Simulation summary

r2SCAN run on oxygen vacancy in a metal-insulator-metal structure with amorphous Al2O3 and W(110) electrodes, interface 1, a-Al2O3 side, 5.8 Å from the electrode's surface plane, site bonded to 4 Al, 8.8×10¹³ /cm² (remark: one site in one model; another charge is nearly as low; unstable Bader basins) finished: change in the electrode's Bader electron count caused by the defect = -0.25
HSE06 run on Al on Hf's site in a stack of amorphous HfO2 between Pt(111) electrodes, 3.1 Å from the electrode's outer plane at interface 1, in the amorphous HfO2, at a site bonded to 6 O, 9.9×10¹³ per cm² (remark: one site in one model; run without spin) finished: change in the electrode's Bader electron count caused by the defect = -0.43, aluminum Bader charge = 2.59 e
LAK run on Al-for-Hf substitution in the W(110)/a-HfO2/W(110) stack (excess O: 6.2 nm⁻²), interface 1, a-HfO2 side, 3.1 Å from the electrode's surface plane, site bonded to 7 O, 8.8×10¹³ /cm² (remark: one site in one model) finished: change in the electrode's Bader electron count caused by the defect = -0.38, aluminum Bader charge = 2.60 e
LAK run on O vacancy in a stack of monoclinic HfO2(001) sandwiched between TiN(111) electrodes, interface #2, 0.9 Å from the electrode's outermost atomic layer, first shell of 1 Hf and 3 Ti, 6.3×10¹³/cm² (remark: one site in one model) finished: change in the electrode's Bader electron count caused by the defect = 0.78
LAK run on interstitial H in a stack of amorphous SiO2 between Ru(0001) electrodes with 1.1 more O per nm², 1.1 Å from the electrode's outer plane at interface 1, 10.5×10¹³ per cm² (remark: one site in one model) finished: change in the electrode's Bader electron count caused by the defect = -0.35, hydrogen Bader charge = -0.35 e
PBEsol run on interstitial O in a stack of amorphous HfO2 and amorphous SiO2 between TiN(001) electrodes with 1.7 more O per nm², 2.0 Å from the electrode's outer plane at interface 1 (with the amorphous HfO2), 8.6×10¹³ per cm² (remark: one site in one model; the defect moves or rebonds away from this site) finished: change in the electrode's Bader electron count caused by the defect = -0.91, oxygen Bader charge = -1.28 e
HSE06 run on interstitial O in a stack of amorphous Al2O3 between TiN(001) electrodes, 2.0 Å from the electrode's outer plane at interface 2, 8.6×10¹³ per cm² (remark: one site in one model) finished: change in the electrode's Bader electron count caused by the defect = -1.25, oxygen Bader charge = -1.51 e
HSE06 run on H_O substitution in the TaN(001)/amorphous HfO2/TaN(001) sandwich, interface #1, 1.7 Å from the electrode's outermost atomic layer, first shell of 3 Hf and 1 Ta, 8.0×10¹³/cm² (remark: one site in one model) finished: change in the electrode's Bader electron count caused by the defect = 0.52, hydrogen Bader charge = -0.64 e
HSE06 run on V_O defect in a TiN(111)–orthorhombic Hf0.5Zr0.5O2–TiN(111) capacitor with 5.6×10¹⁴ cm⁻² of excess oxygen, in orthorhombic Hf0.5Zr0.5O2, 3.9 Å from the outermost electrode plane at interface 1, site coordinated by 2 Hf and 1 Zr, 6.3×10¹³ cm⁻² (remark: one site in one model; includes a false magnetism of the electrode) finished: change in the electrode's Bader electron count caused by the defect = -0.01, closest Hf-Hf approach across the vacancy = 3.29 Å
LAK run on oxygen vacancy in a metal-insulator-metal structure with amorphous Al2O3 and Mo(110) electrodes, interface 1, a-Al2O3 side, 5.4 Å from the electrode's surface plane, site bonded to 2 Al, 8.9×10¹³ /cm² (remark: one site in one model; another charge is nearly as low; unstable Bader basins) finished: change in the electrode's Bader electron count caused by the defect = 0.38
r2SCAN run on TiN(001)/a-ZrO2/TiN(001) stack with an interstitial H, distance to the outermost electrode plane 1.8 Å, interface 1, sheet density 8.6×10¹³ cm⁻² (remark: one site in one model) finished: change in the electrode's Bader electron count caused by the defect = 0.27, nearest-neighbour distance of the H atom (H–Ti) = 1.95 Å, hydrogen Bader charge = -0.61 e
LAK run on Mo on Hf's site in a stack of monoclinic HfO2(010) between Mo(110) electrodes with 5.6 more O per nm², interface #1, 3.2 Å from the electrode's outermost atomic layer, in the monoclinic phase of HfO2, CN = 7 (O), 9.4×10¹³/cm² (remark: one site in one model) finished: change in the electrode's Bader electron count caused by the defect = 0.01, molybdenum Bader charge = 2.37 e
r2SCAN run on Ti3AlC(001)/m-HfO2(001)/Ti3AlC(001) stack with an interstitial O, distance to the outermost electrode plane 2.1 Å, interface 2, sheet density 7.5×10¹³ cm⁻² (remark: one site in one model) finished: change in the electrode's Bader electron count caused by the defect = -0.45, nearest-neighbour distance of the O atom (O–Hf) = 2.04 Å, oxygen Bader charge = -1.36 e
r2SCAN run on oxygen vacancy in a metal-insulator-metal structure with amorphous SiO2 and Pt(111) electrodes, interface #2, 1.7 Å from the electrode's outermost atomic layer, first shell of 2 Pt and 1 Si, 9.9×10¹³/cm² (remark: one site in one model) finished: change in the electrode's Bader electron count caused by the defect = 1.00, shortest distance d(Si–Pt) across the vacancy site = 2.33 Å
r2SCAN run on V_O in an amorphous-Ta2O5 stack between TiN(001) electrodes, interface #2, 2.1 Å from the electrode's outermost atomic layer, first shell of 2 Ta and 1 Ti, 8.6×10¹³/cm² (remark: one site in one model) finished: change in the electrode's Bader electron count caused by the defect = 0.39, shortest distance d(Ta–Ti) across the vacancy site = 3.04 Å
PBEsol run on O vacancy in a stack of monoclinic HfO2(001) sandwiched between TaC(001) electrodes, interface #2, 2.1 Å from the electrode's outermost atomic layer, first shell of 2 Hf and 1 Ta, 7.5×10¹³/cm² (remark: one site in one model; includes another atom's leaving its site) finished: change in the electrode's Bader electron count caused by the defect = 1.20
PBEsol run on Ti-for-Si substitution in the Mo(110)/a-SiO2/Mo(110) stack (excess O: 1.8 nm⁻²), interface 1, 2.5 Å from the electrode's outermost plane, site with 4 O neighbours, 8.9×10¹³ per cm² (remark: one site in one model; includes another atom's leaving its site) finished: change in the electrode's Bader electron count caused by the defect = -0.47, titanium Bader charge = 1.67 e
PBEsol run on F on O's site in a stack of orthorhombic Hf0.5Zr0.5O2 between W(001) electrodes with 6.0 more O per nm², 2.4 Å from the electrode's outer plane at interface 1, at a site bonded to 1 W + 2 Zr, 7.5×10¹³ per cm² (remark: one site in one model) finished: change in the electrode's Bader electron count caused by the defect = 0.45, fluorine Bader charge = -0.77 e